First-principles data

[PBEsol ΔSCF on r²SCAN+rVV10 geometries] pristine Ta(110), C atom (bonded to 3 H and O) of intact adsorbed MeOH, surface concentration Γ = 0.81 nm⁻² (remark: not checked against measurements; at best metastable, as a reacted form is lower): core-level C 1s binding-energy shift (relative to C bonded to 3 H and O in gaseous MeOH, after adding the adsorbate-free surface's work function) = -1.24 eV
[ωB97M-V//ωB97X-D3(BJ)] the gas-phase ion-pair formation e⁻ + Al(iPr)Cl → AlCl⁻ + iPr⁺ + e⁻ (remark: not checked against measurements): thermodynamic energy threshold E_thr at 0 K = 8.14 eV
[HSE06 on r²SCAN geometries] amorphous 1:2:1 indium-gallium-zinc oxide, In atom (bonded to 5 O; 3.02 Å from the defect) at interstitial H (charge -1; as H on metal; nearest metals Ga at 1.7 Å, In at 2.1 Å, In at 2.4 Å, Zn at 2.8 Å and In at 3.0 Å) (remark: such values missed their lab check, which had only other elements; a learned potential made the glass; usually not the lowest form at this charge; includes a lasting rearrangement of the glass): ¹¹⁵In nuclear quadrupole coupling constant (C_Q) = 293 MHz
[RPBE-D3//r²SCAN+rVV10] Co(CO)3(NO) on OH/H-terminated Si(100)-(2×1), one of each per dimer, with the OH groups all on one side of the dimer row, coverage 0.85 per nm², reacted: CoC3HNO4 (with H from the surface, on Si) (remark: not checked against measurements; other products may be lower): ΔE_ads, reactive, from the gas phase (exothermic < 0) = -1.24 eV
[ωB97X-D3(BJ)] gaseous RhCl(NH2), name: amidochlororhodium (remark: a ground state's spin is unsure): Hirshfeld charge q(Rh) = 0.38 e, Hirshfeld charge q(Cl) = -0.31 e, stockholder (Hirshfeld) charge on the amido ligand = -0.07 e, Hirshfeld N_α − N_β for the Rh atom = 0.94, Hirshfeld N_α − N_β for the Cl atom = 0.03, Hirshfeld spin density on the amido ligand = 0.04
[r²SCAN+rVV10] Si-doped, O-deficient polar orthorhombic Pca2_1 ZrO2 with Si on 6.25% of cation sites and uncompensated vacancies on 1.56% of O sites, 0 GPa, Zr30Si2O63 quasirandom supercell, single configuration: average effective coordination number of Si = 4.8, d_mean(Si), bond length = 1.731 Å, average effective coordination number of Zr = 6.4, d_mean(Zr), bond length = 2.136 Å, average effective coordination number of O = 3.1, d_mean(O), bond length = 2.085 Å
[PBE0-D3(BJ)] gaseous Ga(hfac)3, hfac: hexafluoroacetylacetonato: dipole moment = 0.14 D, HOMO level = -8.46 eV, theoretical HOMO/LUMO gap, ΔE_H-L = 5.01 eV, ZPE = 535.0 kJ mol⁻¹, standard molar entropy at 298 K = 949 J/(mol K), harmonic IR peak position of the most intense band = 1246 cm⁻¹
[PBEsol on HSE06 geometries] α-Al2O3, carbon-for-aluminum substitution, charge +3, spin 1, about C1 symmetry, nucleus: Al with 6 O at 1.83 to 1.99 Å, 1.85 Å from the atom with the most spin (remark: the sign means little, as η is near 1): ²⁷Al nuclear quadrupole coupling constant (NQCC) = -3.22 MHz
[r²SCAN on r²SCAN+rVV10 geometries] (101) face of alpha-cristobalite (SiO2) bearing 4.9 NH2 groups per square nanometer, Hf atom (in C9H24HfN3; bonded to 3 N, and to 2 N of the surface) of the adsorbed product of the step N-H* + Hf(NEtMe)4 → N-Hf(NEtMe)3* + HNEtMe, surface concentration Γ = 0.61 nm⁻² (remark: one of several forms of this termination; the surface is metastable, as it has a lower form; the product may have lower forms): Bader effective charge of hafnium in the ground state = 2.38 e, q_Bader(Hf) with the core hole (hole charge included) = 2.38 e, adsorbate's uptake of Bader electrons in response to core ionisation (overstates the charge transfer) = 0.26
[PBEsol (partly with r²SCAN force constants) + T-matrix and Boltzmann transport] 3C-SiC (F-43m, #216), platinum-for-carbon substitution, defect charge +2, carrier-phonon scattering not included (remark: the same calculation in r2SCAN missed its lab check on dopants that give free carriers; the defect's scattering is probably a little low; from a small supercell, whose images affect the defect strongly): κ_lat(300 K) at a defect concentration of 1×10¹⁷ cm⁻³ = 480 W/(m·K), κ_ph (T = 300 K, n_def = 1 × 10¹⁸ cm⁻³) = 464 W/(m·K), phonon thermal conductivity at 300 K and a defect density of 1 × 10¹⁹ cm⁻³ = 371 W/(m·K), k_ph (300 K, defect conc. 1e20 cm⁻³) = 158 W/(m·K)
[PBEsol (partly with r²SCAN force constants) + T-matrix and Boltzmann transport] zinc-blende GaAs (F-43m), O on As's site, charge -1, O relaxed off the site, no free-carrier scattering, 1e20 defects/cm³ (remark: the same calculation in r2SCAN missed its lab check on dopants that give free carriers; the defect's scattering is probably a little low; from a small supercell, whose images affect the defect strongly; rough, as an atom is too loosely held to be harmonic): defect contribution to the mean phonon scattering rate at 0.5 THz = 64 ns⁻¹, defect contribution to the mean phonon scattering rate at 1 THz = 22 ns⁻¹, defect contribution to the mean phonon scattering rate at 1.5 THz = 22 ns⁻¹, defect contribution to the mean phonon scattering rate at 2 THz = 57 ns⁻¹, defect contribution to the mean phonon scattering rate at 3 THz = 85 ns⁻¹, defect contribution to the mean phonon scattering rate at 4 THz = 100 ns⁻¹
[r²SCAN+rVV10] one Ta atom on free-standing monolayer 1H-WS2 with a vacancy of one W and all its six S neighbours, where it lands, in a periodic sheet of 74 atoms: HOMO level, with the atom-side vacuum level as zero = -5.73 eV, absolute LUMO level on the vacuum scale, atom side = -5.27 eV
[scalar-relativistic ωB97M-V] silicon–lead neutral-atom pair in isolation, lowest-energy state found, with respect to the isolated atoms (remark: not checked against measurements; lacks spin-orbit coupling, which matters here): interatomic potential energy U(r) at r = 1.6 Å = 9.664 eV, interatomic potential energy U(r) at r = 1.8 Å = 2.837 eV, interatomic potential energy U(r) at r = 2 Å = -0.219 eV, interatomic potential energy U(r) at r = 2.2 Å = -1.737 eV
[HISS] fluorine substituting for oxygen in amorphous gallium zinc oxide with Ga:Zn = 1:1, parent site O, CN = 3: Ga 1.79 Å, Zn 1.90 Å, Zn 1.95 Å, Fermi level: CBM, references: ½F2, ½O2 (remark: a learned potential made the glass; not checked against measurements; one site in one model): formation energy in charge state +1 = 0.08 eV
[CCSD(T)//ωB97X-D3(BJ)] reaction BH3(NH3)(g) + e⁻ → BH2(NH3)⁺(g) + H(g) + 2e⁻ (remark: not checked against measurements): thermodynamic energy threshold E_thr at 0 K = 9.94 eV
[HSE06 hybrid DFT] monoclinic (P21/c) Hf0.5Zr0.5O2 with Ce on 12.5% of the cation sites, stress-free, one quasi-random Hf14Zr14Ce4O64 cell: one third of the trace of the static dielectric tensor at fixed strain = 19.8, lowest principal static dielectric constant at constant strain = 17.2, intermediate principal static dielectric constant at constant strain = 20.2, largest principal low-frequency dielectric constant, clamped (fixed strain) = 22.0